Calculated properties

When gaseous Mg(dmae)2 (dmae: 2-dimethylaminoethoxo) is calculated with PBE0-D3(BJ), the magnitude of the dipole moment is 4.44 D, the energy of the highest occupied molecular orbital is -6.09 eV, the computed frontier orbital energy gap is 5.69 eV, the zero-point correction is 759.6 kJ/mol, the standard molar entropy at 298 K is 515 J/(mol K) and the calculated harmonic wavenumber of the strongest IR absorption band is 1165 cm⁻¹. When gaseous AlH2(CH3CH(CH3)O) is calculated with ωB97X-D3(BJ), the permanent electric dipole moment (μ) is 1.07 D. When gaseous Rh(CH2CHCHCH2)Cl is calculated with ωB97X-D3(BJ), the permanent electric dipole moment (μ) is 5.50 D. When gaseous YCp3(NCMe) (NCMe: acetonitrile) is calculated with PBE0-D3(BJ), the magnitude of the dipole moment is 7.20 D, the energy of the highest occupied molecular orbital is -5.13 eV, the computed frontier orbital energy gap is 4.31 eV, the zero-point correction is 783.9 kJ/mol, the standard molar entropy at 298 K is 588 J/(mol K) and the calculated harmonic wavenumber of the strongest IR absorption band is 788 cm⁻¹. When a free pair of neutral oxygen and molybdenum atoms (lowest electronic state found, positive when Mo carries the partial positive charge) is calculated with scalar-relativistic r²SCAN, the dipole moment at R = 0.45 Å is 1.97 D, the dipole moment at R = 0.5 Å is 1.35 D, the dipole moment at R = 0.6 Å is 0.73 D, the dipole moment at R = 0.7 Å is -0.49 D, the dipole moment at R = 0.8 Å is -3.83 D and the dipole moment at R = 0.9 Å is -3.41 D. We ran ωB97X-D3(BJ) on gaseous MoO(OSiH2OSiH2OSiH2OSiH2Cl)Cl3 and found that its permanent electric dipole moment (μ) is 2.83 D. We ran PBE0-D3(BJ) on gaseous NbCl4(NMe2) and found that its magnitude of the dipole moment is 4.86 D, its energy of the highest occupied molecular orbital is -7.98 eV, its computed frontier orbital energy gap is 4.44 eV, its zero-point correction is 229.4 kJ/mol, its standard molar entropy at 298 K is 471 J/(mol K) and its calculated harmonic wavenumber of the strongest IR absorption band is 382 cm⁻¹. We ran scalar-relativistic r²SCAN on a free pair of neutral neon and krypton atoms (lowest electronic state found, positive when Kr carries the partial positive charge) and found that its dipole moment at R = 1.6 Å is -2.19 D, its dipole moment at R = 1.8 Å is -1.40 D, its dipole moment at R = 2 Å is -0.85 D, its dipole moment at R = 2.2 Å is -0.51 D, its dipole moment at R = 2.4 Å is -0.30 D and its dipole moment at R = 2.6 Å is -0.17 D. When a free pair of neutral phosphorus and niobium atoms (lowest electronic state found, positive when Nb carries the partial positive charge) is calculated with scalar-relativistic r²SCAN, the dipole moment at R = 1.1 Å is 1.68 D, the dipole moment at R = 1.2 Å is 1.61 D, the dipole moment at R = 1.3 Å is -1.21 D, the dipole moment at R = 1.4 Å is -0.19 D, the dipole moment at R = 1.5 Å is 0.70 D and the dipole moment at R = 1.6 Å is 1.53 D. We ran scalar-relativistic r²SCAN on a free pair of neutral chromium and palladium atoms (lowest electronic state found, positive when Pd carries the partial positive charge) and found that its dipole moment at R = 0.25 Å is -0.11 D, its dipole moment at R = 0.3 Å is 0.53 D, its dipole moment at R = 0.35 Å is 1.05 D, its dipole moment at R = 0.4 Å is 1.13 D, its dipole moment at R = 0.45 Å is 1.35 D and its dipole moment at R = 0.5 Å is -1.32 D. When gaseous Zn(NEtMe)2 is calculated with PBE0-D3(BJ), the magnitude of the dipole moment is 0.23 D, the energy of the highest occupied molecular orbital is -5.64 eV, the computed frontier orbital energy gap is 5.38 eV, the zero-point correction is 575.3 kJ/mol, the standard molar entropy at 298 K is 479 J/(mol K) and the calculated harmonic wavenumber of the strongest IR absorption band is 2951 cm⁻¹. We ran PBE0-D3(BJ) on gaseous RuBr (remark: spin-orbit coupling is treated only roughly) and found that its magnitude of the dipole moment is 4.81 D, its energy of the highest occupied molecular orbital is -6.01 eV, its computed frontier orbital energy gap is 3.14 eV, its zero-point correction is 1.5 kJ/mol, its standard molar entropy at 298 K is 262 J/(mol K) and its calculated harmonic wavenumber of the strongest IR absorption band is 258 cm⁻¹.